formula; symmetry; case; theory; result
gamma-nitrogen; -; -; r²SCAN; "field gradient Vzz at N -11.27 10²¹ V/m²; asymmetry η of the gradient at N 0.00; frequency of ¹⁴N's highest NQR line 4.177 MHz"
ZrMgN2; I41/amd, #141; element: N; HSE; "field gradient Vzz at N 1.07 10²¹ V/m²; asymmetry η of the gradient at N 0.76; quadrupole coupling of ¹⁴N 0.528 MHz; frequency of ¹⁴N's highest NQR line 0.496 MHz"
W2N; I41/amd; -; r²SCAN; "field gradient Vzz at N 1.17 10²¹ V/m²; asymmetry η of the gradient at N 0.00; frequency of ¹⁴N's highest NQR line 0.433 MHz"
beta-calcium nitride; -; -; r²SCAN; "field gradient Vzz at N 1.01 10²¹ V/m²; asymmetry η of the gradient at N 0.00; quadrupole coupling of ¹⁴N 0.500 MHz"